First-principles data

formula & symmetry & theory & modulus of elasticity in shear [GPa] & Young's modulus [GPa] \\
\hline
TiV$_2$O$_4$ & Fd$\bar{3}$m & r2SCAN+U+rVV10 & 66 & 178 \\
Ca$_2$Pd$_2$In & C2/c & r²SCAN & 26 & 68 \\
Mn$_2$Co$_4$GaGe & R$\bar{3}$m & r²SCAN & 108 & 275 \\
Ge4TeS3 & P-1 & r2SCAN+D4 & 16 & 41 \\
BaCoO2 & P3121 & r2SCAN+rVV10 & 31 & 83 \\
Ca$_2$CdSe$_3$ & P3m1 & r2SCAN+rVV10 & 6 & 17 \\
ZrOsP & Pnma & r²SCAN & 124 & 317 \\
Pd$_6$Zn$_3$In & P2$_1$/m & r²SCAN & 52 & 141 \\
V$_8$N & C2/m & r²SCAN & 64 & 175 \\
Cu$_6$InO$_8$ & Fm$\bar{3}$m & r²SCAN & 42 & 115 \\
Nb5S4 & I4/m & r²SCAN & 65 & 168 \\
In$_3$AlAs$_4$ & P$\bar{4}$3m & r2SCAN+rVV10 & 32 & 82 \\
Lu$_7$Y$_8$MnO$_{16}$(O$_2$)$_8$ & P1 & r²SCAN & 64 & 167 \\
Mn(NO$_3$)$_2$ & Pa$\bar{3}$ & r2SCAN+U & 10 & 28 \\
FeCuAl & P4/nmm & r2SCAN+rVV10 & 57 & 152 \\
Sn$_5$Te$_7$ & C2/m & r2SCAN+rVV10 & 13 & 35 \\
YGaO3 & R-3 & r²SCAN & 59 & 158 \\
Pd$_3$PtS$_4$ & P4$_2$/m & r²SCAN & 40 & 110 \\
MoPd & Pmma & r²SCAN & 101 & 266 \\
CuMg2GaS4 & Pmn21 & r2SCAN+rVV10 & 25 & 68 \\
Ni$_3$Ir$_2$ & C2/m & r²SCAN & 128 & 334 \\
YCoGa & Pnma & r²SCAN & 48 & 121 \\
La4Pd3Sn & Pmm2 & r2SCAN+rVV10 & 19 & 52 \\
Ca2In3Sn3 & Pmmm & r²SCAN & 15 & 41 \\